First-principles data

Formula	Space group	Method	Highest phonon frequency [cm-1]	Highest longitudinal phonon frequency at gamma [cm-1]	Mean phonon frequency [cm-1]	Debye temperature of the mean phonon frequency [K]	Widest phonon gap [cm-1]	Zero point energy [meV/atom]
Cu2InO4	#88	r2SCAN	673	673	352	675	0	65.4
BaZnSnF6	#143	r2SCAN	471	471	204	391	0	37.9